{"compound": "TiSnSe4 (titanium tin selenide)", "space_group": "No. 74", "system": "(110) surface, slab thickness = 7.8 Å", "method": "GGA-PBEsol", "surface energy [J/m2]": 0.29}
{"compound": "rock salt scandium bismuthide", "system": "(110) surface, slab thickness = 10.5 Å", "method": "PET-OMAD-S (machine-learned potential)", "surface energy [J/m2]": 1.01}